Calculations on the dissociation of protonated C₅H₁₁NO₂S in water (C₅H₁₂NO₂S⁺ ⇌ C₅H₁₁NO₂S + H⁺) (ligand, in any protonation state: L-methioninate) with ωB97M-V/SMD//B3LYP-D4 with 12 explicit outer waters plus a DLPNO-CCSD(T) correction found without them (remark: the method's mean absolute error on like measurements is 1.0 log units) yield a pKa at 25 °C of 0.9.

With ωB97M-V/SMD//B3LYP-D4 with 12 explicit outer waters, we obtain for the aqueous equilibrium [Ge(HO2)(OH)4]⁻ + H2O ⇌ [Ge(HO2)(OH)5]²⁻ + H⁺ (ligand, in any protonation state: peroxide) (remark: this method missed its lab check; the method's mean absolute error on like measurements is 1.6 log units) a pKa at 25 °C of 9.4 and a standard Gibbs energy of reaction at 25 °C of 53.5 kJ/mol.

With r2SCAN-D4/SMD//B3LYP-D4 with 12 explicit outer waters, we obtain for the reaction [In(C₄H₅O₆)(H₂O)₅]²⁺ ⇌ [In(C₄H₄O₆)(H₂O)₄]⁺ + H₂O + H⁺ in aqueous solution (ligand, in any protonation state: L-tartrate) (remark: the same calculation in ωB97M-V/SMD missed its lab check; the method's mean absolute error on like measurements is 2.6 log units) a pKa at 25 °C of 0.6.

Calculations on H⁺ release on reaction of aqueous [SbCl₃(OH)]⁻ with H₂O to form [SbCl₃(OH)₂]²⁻ with ωB97M-V/C-PCM//B3LYP-D4 with no outer waters and a literature proton hydration energy (remark: the same calculation in ωB97M-V/SMD missed its lab check) yield a pKa at 25 °C of 3.8.

With ωB97M-V/C-PCM//B3LYP-D4 with no outer waters and a literature proton hydration energy, we obtain for the aqueous equilibrium HNO2 ⇌ NO2⁻ + H⁺ (ligand, in any protonation state: nitrite) (remark: the same calculation in ωB97M-V/SMD missed its lab check) a pKa at 25 °C of 3.3.

With ωB97M-V/C-PCM//B3LYP-D4 with no outer waters and a literature proton hydration energy, we obtain for the loss of H⁺ from [Fe(C₃H₄N₂)(H₂O)₅]²⁺ to form [Fe(C₃H₄N₂)(OH)(H₂O)₄]⁺ in aqueous solution (ligand, in any protonation state: imidazole) (remark: the same calculation in ωB97M-V/SMD missed its lab check) a pKa at 25 °C of 6.8.

Calculations on the acid dissociation [Ga(C₂H₆O₇P₂)(H₂O)₄]⁺ ⇌ [Ga(C₂H₆O₇P₂)(OH)(H₂O)₃] + H⁺ in water (ligand, in any protonation state: 1-hydroxyethane-1,1-diphosphonate) with PBE0-D3(BJ)/SMD//B3LYP-D4 with 12 explicit outer waters (remark: the same calculation in ωB97M-V/SMD missed its lab check; the method's mean absolute error on like measurements is 2.2 log units) yield a pKa at 25 °C of 4.2.

With PBE0-D3(BJ)/SMD//B3LYP-D4 with 12 explicit outer waters, we obtain for the aqueous equilibrium [In(OH)(H2O)5]²⁺ ⇌ [In(OH)2(H2O)4]⁺ + H⁺ (remark: the same calculation in ωB97M-V/SMD missed its lab check; the method's mean absolute error on like measurements is 2.2 log units) a pKa at 25 °C of 1.4.